Simulation summary

Task: estimate the r2SCAN+rVV10 result for Zn2Hg2CdSe5 in R3m.
Answer: heat of formation -0.5 eV atom⁻¹

Q: What does EAM (force field) give for Pt4W in I4/m?
A: The C44 is 52.90 GPa, the VRH Poisson's ratio is 0.420, the polycrystalline longitudinal sound velocity is 3.648 km s⁻¹, the speed of sound (shear waves, polycrystal) is 1.353 km s⁻¹ and the Debye temperature from elastic wave velocities is 182.8 K.

Task: estimate the LDA result for C10H6In2F4N4 in C2/m (remark: doubtful: it includes the strain energy of another functional's geometry).
Answer: heat of formation -0.3 eV atom⁻¹

Q: What does PBEsol give for Cr2Ti2C3N in R-3m?
A: The atomic volume is 9 Å^3/atom.

Q: What does PBEsol give for IrSmCa2 in Cmcm?
A: The crystal density is 6.119 g/cm3, the nearest-neighbor distance averaged over all atoms is 2.864 Å, the a-axis lattice constant is 3.998 Å, the unit-cell parameter b is 12.37 Å, the c is 9.281 Å and the mean distance between the samarium site and the 2 closest atoms is 2.762 Å.

Task: estimate the PET-OMAD-S+D3(BJ) (machine-learned potential) result for Sc4SeSTe4 in Pm.
Answer: heat of formation -1.4 eV atom⁻¹

Task: estimate the LDA result for Zn6Au2AgTa3 in Cmmm.
Answer: N(E) within ~0.4 eV of EF 0.381 states/eV per atom

Q: What does r2SCAN give for Zr6HfN7 in R-3m?
A: The atomic volume is 12 Å^3/atom.

Task: estimate the PBEsol result for a sheet of SnS2 (-2.4% biaxial strain in its plane).
Answer: calculated E_gap 1.4 eV

Task: estimate the PBEsol result for CaZnC2O6 in R-3.
Answer: static εr 10

Q: What does PBEsol give for AlGa6AsSb6 in R3m?
A: The N(E) within ~0.4 eV of EF is 0.056 states/eV per atom.

Q: What does evGW0@r2SCAN give for C9H8ClNO3 in P-1 (under 6 GPa)?
A: The calculated smallest direct gap is 5.293 eV.

Task: estimate the MS1 result for AgSbAs in P213 (under 1 GPa).
Answer: N(E) within ~0.4 eV of EF 0.416 states/eV per atom

Q: What does PBEsol give for MgSr2S3 in P-3m1?
A: The static εr is 13.

Task: estimate the HSE12s result for ZrMnZn3Hg in R3m (+0.8% uniaxial strain along [0001]).
Answer: N(E) within ~0.2 eV of EF 0.503 states/eV per atom, spin polarization near the Fermi level -10.88 % and maximum site-projected spin moment 4.476 μ_B

Q: What does MACE-MPA-0 (machine-learned potential) give for Ga3Co4Fe in R-3m?
A: The atomic volume is 12 Å^3/atom.

Task: estimate the PBEsol result for TaCrGe in P-62m.
Answer: heat of formation -0.3 eV atom⁻¹

Q: What does MS0 give for Mn2Ru4SiGe in P4/mmm?
A: The total magnetic moment per atom is 0.8 μB per atom.

Q: What does r2SCAN give for Fe4CoPd3 in P4/mmm?
A: The atomic volume is 13 Å^3/atom.

Q: What does vdW-DF2 give for RhCo4 in I4/m (under 16 GPa)?
A: The N(E) within ~0.2 eV of EF is 1.382 states/eV per atom, the spin polarization near the Fermi level is -52.71 %, the maximum site-projected spin moment is 1.689 μ_B, the E_MCA (positive: easy axis, negative: easy plane) is -0.013 meV/atom, the magnetocrystalline anisotropy constant K (K > 0 for an easy axis) is -0.174 MJ/m³ and the orbital magnetic moment μL of the most magnetic species is 0.081 μ_B.

Q: What does optB88-vdW give for carbon ditelluride in Cmce?
A: The calculated smallest direct gap is 0.815 eV.

Q: What does r2SCAN give for GaSb in P2/m?
A: The atomic volume is 24 Å^3/atom.

Task: estimate the SCAN+rVV10 result for C5H4N2O2 in P21/m (-3% uniaxial strain parallel to [010]).
Answer: calculated E_gap 3.2 eV

Q: What does r2SCAN give for Ag3NbSeTe3 in Ima2?
A: The atomic volume is 32 Å^3/atom.

Q: What does HSE06+D3(BJ) give for C10H10Br2N2 in P-1 (under 2 GPa)?
A: The calculated smallest direct gap is 2.143 eV and the hole effective mass (harmonic mean over directions) is 2.651 m₀.

Q: What does v2-sregTM give for Pd2CoTi2Si4 in P-3m1 (-0.8% uniaxial strain parallel to [11-20])?
A: The calculated E_gap is 0.0 eV.

Q: What does LDA give for Si2HCl5 in P21/c (under 0.5 GPa)?
A: The calculated E_gap is 4.5 eV.

Task: estimate the SOGGA result for AgCu3Ni6Ca2 in Imm2 (-0.75% uniaxial strain parallel to [001]).
Answer: N(E) within ~0.4 eV of EF 0.989 states/eV per atom, E_strained − E_unstrained 0.393 meV/atom and uniaxial stress (tension positive) -1.196 GPa

Q: What does PET-OMAD-S (machine-learned potential) give for Al2InZnMg in I4mm?
A: The lowest zone-centre optic mode frequency (negative when imaginary) is 75.50 1/cm.

Task: estimate the r2SCAN+D3(BJ) result for C8H6F3NO in P-1 (under 3 GPa).
Answer: lowest zone-centre optic mode frequency (negative when imaginary) 59.17 1/cm

Task: estimate the r2SCAN+D3(BJ) result for ScZnCuO3 in P3m1.
Answer: crystal density 5.791 g/cm3, nearest-neighbor distance averaged over all atoms 2.101 Å, a-axis lattice constant 3.151 Å, c 7.400 Å and mean distance between the scandium site and the 6 closest atoms 2.120 Å

Task: estimate the r2SCAN result for In3AgAu3Sb2 in I-4m2 ((110)-plane biaxial strain: -1%).
Answer: N(E) within ~0.2 eV of EF 0.266 states/eV per atom, E_strained − E_unstrained 0.798 meV/atom and half-trace of the in-plane stress tensor (compression negative) -0.616 GPa